Computed values

Within r²SCAN, YZrAs [P4/nmm] is found to have a ⟨V$_{Bader}$⟩(Y) of 18.0 Å^3, a ⟨V$_{Bader}$⟩(Zr) of 18.8 Å^3 and a ⟨V$_{Bader}$⟩(As) of 30.5 Å^3.

Sc$_{3}$NiZn$_{8}$ [R3m] was studied in r²SCAN, where its ⟨V$_{Bader}$⟩(Sc) equals 12.0 Å^3, its ⟨V$_{Bader}$⟩(Ni) equals 17.2 Å^3 and its ⟨V$_{Bader}$⟩(Zn) equals 16.7 Å^3.

Within r2SCAN shifted to the HSE06 gap, Pb2UO2(PO4)2 [P-1] is found to have a direct absorption onset at α = 1 μm⁻¹ of 3.70 eV, a theoretical absorption onset relative to the band gap of 0.10 eV, a direct absorption onset at α = 10 μm⁻¹ of 4.33 eV, an α at 589 nm (direct transitions only) of 0.00 per μm and an ideal solar cell efficiency for a 0.5 μm thick absorber with direct absorption only of 0.6 %.

Within r²SCAN, Ag9Zn2Sn [P4/mmm] is found to have an avg. Im ε$_{inter}$ for λ from 800 to 2500 nm of 36.

Ag$_{2}$CdSnSe$_{4}$ [I$\bar{4}$2m] was studied in r2SCAN+rVV10, where its V$_{zz}$ at the Ag nucleus equals -3.19 ×10²¹ V/m², its electric field gradient asymmetry η at the silver nucleus equals 0.00, its V$_{zz}$ at the Cd nucleus equals 3.31 ×10²¹ V/m², its electric field gradient asymmetry η at the cadmium nucleus equals 0.00, its V$_{zz}$ at the Sn nucleus equals 0.49 ×10²¹ V/m² and its electric field gradient asymmetry η at the tin nucleus equals 0.00.

Within r²SCAN, LaEu$_{3}$V$_{4}$O$_{16}$ [C222] is found to have a ⟨V$_{Bader}$⟩(La) of 17.4 Å^3, a ⟨V$_{Bader}$⟩(Eu) of 14.6 Å^3, a ⟨V$_{Bader}$⟩(V) of 7.5 Å^3 and a ⟨V$_{Bader}$⟩(O) of 15.7 Å^3.

Within r²SCAN, Y$_{6}$NS$_{5}$ [C2/m] is found to have an elastic modulus c$_{44}$ of 81.7 GPa, an elastic modulus c$_{55}$ of 82.9 GPa, an elastic modulus c$_{66}$ of 64.5 GPa, an elastic modulus c$_{15}$ of -27.5 GPa, an elastic modulus c$_{25}$ of 27.3 GPa and an elastic modulus c$_{35}$ of 0.5 GPa.

CuNiMnTe3 [P21/m] was studied in r2SCAN+rVV10, where its total DOS at the Fermi energy calculated with SOC equals 0.42 per eV per atom.

Within r²SCAN, Ra3Sc2O5F2 [I4/mmm] is found to have a ⟨V$_{Bader}$⟩(Ra) of 27.2 Å^3, a ⟨V$_{Bader}$⟩(Sc) of 8.5 Å^3, a ⟨V$_{Bader}$⟩(O) of 14.0 Å^3 and a ⟨V$_{Bader}$⟩(F) of 16.0 Å^3.

Within r²SCAN, CaBiSc$_{2}$O$_{6}$ [R3] is found to have a formation enthalpy of -2.87 eV/atom.

Within r²SCAN, Mg$_{13}$Ga$_{2}$ [P$\bar{1}$] is found to have a Ga 4s partial density of states at the Fermi level per eV per Ga atom of 0.059 and a Ga 4p partial density of states at the Fermi level per eV per Ga atom of 0.51.

Within r²SCAN, PtAu3In2 [C2/m] is found to have a total DOS at the Fermi energy calculated with SOC of 0.32 per eV per atom.

Within r²SCAN, RaSrCu3AmO7 [Pmm2] is found to have an Am-projected spin moment magnitude from a calculation with spin-orbit coupling of 4.92 Bohr magnetons and a total spin magnetization with SOC of 0.00 μB per formula unit.

Ac2FeSnO6 [P2_1/c, no. 14] was studied in r2SCAN+U, where its formation enthalpy equals -2.83 eV/atom.

Within r2SCAN+rVV10, C3H5N2NaO4S [P21/c] is found to have a shear modulus of elasticity of 12.6 GPa, a Young's modulus of 32.3 GPa, a negative ratio of transverse to axial strain of 0.28, a crystal density of 1.96 g/cm3, a B of 22.9 GPa and a Ranganathan–Ostoja-Starzewski anisotropy index of 2.1.

Within r2SCAN+rVV10, Rb$_{2}$SrMgI$_{6}$ [R$\bar{3}$] is found to have a nearest-neighbour Mg–I distance of 2.92 Å, a nearest-neighbour Sr–I distance of 3.23 Å and a nearest-neighbour Rb–I distance of 3.63 Å.

Within r2SCAN+rVV10, ReS2O9Cl [P-1] is found to have a V$_{zz}$ at the Re nucleus of -12.8 ×10²¹ V/m², an electric field gradient asymmetry η at the rhenium nucleus of 0.84, an abs(C$_{Q}$) for Re of 599 MHz, a Re NQR frequency ν$_{NQR}$ (highest line) of 163 MHz, a V$_{zz}$ at the Cl nucleus of 17.5 ×10²¹ V/m² and an electric field gradient asymmetry η at the chlorine nucleus of 0.19.

Within r²SCAN, Y$_{2}$Pt$_{4}$Al$_{3}$Si [P$\bar{4}$m2] is found to have a formation enthalpy of -1.20 eV/atom.

C$_{11}$H$_{9}$F$_{2}$NO$_{3}$ [P2$_{1}$] was studied in r2SCAN+rVV10, where its nearest-neighbour H–O distance equals 1.01 Å, its nearest-neighbour C–H distance equals 1.08 Å, its nearest-neighbour C–O distance equals 1.22 Å, its nearest-neighbour C–F distance equals 1.34 Å, its nearest-neighbour C–N distance equals 1.35 Å and its nearest-neighbour spacing d(C–C) equals 1.38 Å.

LuPtAl [Pnma] was studied in r²SCAN, where its elastic modulus c$_{11}$ equals 179 GPa, its elastic modulus c$_{12}$ equals 95.1 GPa, its elastic modulus c$_{13}$ equals 98.6 GPa, its elastic modulus c$_{22}$ equals 214 GPa, its elastic modulus c$_{23}$ equals 103 GPa and its elastic modulus c$_{33}$ equals 189 GPa.

Within r2SCAN+U, Ni$_{2}$MnFe$_{3}$(PO$_{4}$)$_{6}$ [R3] is found to have a Ni 3d partial density of states at the Fermi level per eV per Ni atom of 0.077, a Mn 3d partial density of states at the Fermi level per eV per Mn atom of 0.029, a Fe 3d partial density of states at the Fermi level per eV per Fe atom of 0.26, a P 3p partial density of states at the Fermi level per eV per P atom of 0.003 and an O 2p partial density of states at the Fermi level per eV per O atom of 0.31.

Within r²SCAN, Y2CuAuGe2 [P3m1] is found to have a worst-axis ρ$_{0λ}$ of 183 ×10⁻¹⁶ Ω m².

BaGeS$_{3}$ [P2$_{1}$/c] was studied in r2SCAN+rVV10 shifted to the HSE06 gap, where its index of refraction at 589 nm for light polarized 41° from the c-axis equals 2.41, its index of refraction at 32° to the a-axis for a wavelength of 589 nm equals 2.56 and its refractive index for 589 nm light polarised parallel to the b-axis equals 2.60.

LaScNpO$_{6}$ [P$\bar{3}$1c] was studied in r²SCAN, where its ΔE to next VB (same spin) equals 0.00 eV and its E$_{VBM}$ − E$_{VBM}$(opposite spin) equals 0.66 eV.